compound, symmetry, functional, surface energy [J m⁻²]
rhombohedral Mn₄AlSi₃ (31̄2̄1), "R3, rhombohedral", DFT-r2SCAN, 1.74